Simulation summary

Calculations on MgAg2Cu (space group I4/mmm) with DFT-LDA (remark: doubtful: it includes the strain energy of another functional's geometry) yield an E_form of -0.09 eV per atom.
With DFT (PBEsol), we obtain for Mg2Rh (space group P-62m) an E_form of -0.32 eV per atom.
Calculations on Zn2SiGeAs4 (space group Ama2) with DFT (PBEsol) yield an E_form of -0.11 eV per atom.
Calculations on Ti5In (space group Cmmm) with hybrid DFT (HSE06) (remark: doubtful: it includes the strain energy of another functional's geometry) yield an E_form of -0.08 eV per atom.
With PET-OMAD-S (machine-learned potential), we obtain for AuCuSn2 (space group P-3m1) an E_form of -0.14 eV per atom.
With DFT (PBEsol), we obtain for Mg3Au2InGe3 (space group Cm) an E_form of -0.23 eV per atom.
With DFT (r2SCAN), we obtain for PdAgZn2 (space group P4/mmm) (remark: doubtful: it includes the strain energy of another functional's geometry) an E_form of -0.29 eV per atom.
With MACE-MPA-0 (machine-learned potential), we obtain for RbKCd2As2 (space group P-3m1) an E_form of -0.40 eV per atom.
Calculations on K2Pb2Ge2O7 (space group P-3) with DFT-LDA (remark: doubtful: it includes the strain energy of another functional's geometry) yield an E_form of -1.84 eV per atom.
With DFT (r2SCAN), we obtain for Cr3Pd (space group Pm-3n) an E_form of 0.47 eV per atom.
Calculations on Pt7Ag5 (space group P2/m) with DFT (PBEsol) yield an E_form of 0.03 eV per atom.
With r2SCAN+D3(BJ), we obtain for Lu2SnCl2 (space group P-3m1) an E_form of -1.62 eV per atom.
With DFT (PBEsol), we obtain for tetragonal YNbO4 an E_form of -3.27 eV per atom.
With hybrid DFT (HSE06), we obtain for MgZn3STe3 (space group Pm) an E_form of -0.76 eV per atom.
Calculations on Hf6Nb6Sn3Si (space group R-3) with BEEF-vdW (remark: doubtful: it includes the strain energy of another functional's geometry) yield an E_form of -0.20 eV per atom.
Calculations on KRuS3 (space group R-3m) with r2SCAN-L yield an E_form of -0.69 eV per atom.
Calculations on Hf2Pd2Au (space group Cmcm) with optB88-vdW (remark: doubtful: it includes the strain energy of another functional's geometry) yield an E_form of -0.71 eV per atom.
Calculations on CaIrB (space group C2/m) with DFT (r2SCAN) yield an E_form of -0.64 eV per atom.
With SG4, we obtain for Ca2LaZn2Ga2 (space group R-3m) (remark: doubtful: it includes the strain energy of another functional's geometry) an E_form of -0.41 eV per atom.
With DFT-LDA, we obtain for Pd2AgSn (space group Fm-3m) (remark: doubtful: it includes the strain energy of another functional's geometry) an E_form of -0.39 eV per atom.
Calculations on Cu3InTiSe4 (space group P-43m) with rMS-RPBEl yield an E_form of -0.36 eV per atom.
With DFT (PBEsol), we obtain for TiW2Mn (space group P4/nmm) an E_form of -0.13 eV per atom.
With PET-OMAD-S (machine-learned potential), we obtain for PbZn2CdSSe3 (space group Pmm2) an E_form of -0.51 eV per atom.
Calculations on MgZrO3 (space group Pnma) with hybrid DFT (HSE06) yield an E_form of -3.15 eV per atom.